CuHg<sub>2</sub>BSe<sub>4</sub> in I-4 by DFT-r2SCAN (remark: without scattering by electrons) => aa component of the lattice thermal conductivity tensor at 300 K (BTE with r2SCAN force constants) 0.73 W m⁻¹ K⁻¹, lattice contribution to the thermal conductivity along b at 300 K (Boltzmann transport, r2SCAN meta-GGA) 0.73 W m⁻¹ K⁻¹, κ<sub>L</sub> along c at 300 K (r2SCAN-BTE) 0.62 W m⁻¹ K⁻¹, r2SCAN-BTE orientationally averaged lattice thermal conductivity at 300 K in the isotopically pure limit 0.71 W m⁻¹ K⁻¹, phonon thermal conductivity κ<sub>ph</sub> in the direction where it is highest, from the Boltzmann equation with r2SCAN at 300 K 0.73 W m⁻¹ K⁻¹
Sr<sub>3</sub>Co(CN)<sub>3</sub> in P6<sub>3</sub>/m by DFT-r2SCAN => aa component of the lattice thermal conductivity tensor at 300 K (BTE with r2SCAN force constants) 1.81 W m⁻¹ K⁻¹, lattice contribution to the thermal conductivity along b at 300 K (Boltzmann transport, r2SCAN meta-GGA) 1.81 W m⁻¹ K⁻¹, κ<sub>L</sub> along c at 300 K (r2SCAN-BTE) 3.26 W m⁻¹ K⁻¹, κ-weighted median phonon MFP (r2SCAN, BTE, 300 K) 25.3 nm, r2SCAN-BTE orientationally averaged lattice thermal conductivity at 300 K in the isotopically pure limit 2.30 W m⁻¹ K⁻¹, four-phonon scattering rate of heat-carrying phonons normalized to their total rate at 300 K (Boltzmann equation, r2SCAN functional) 28.0 %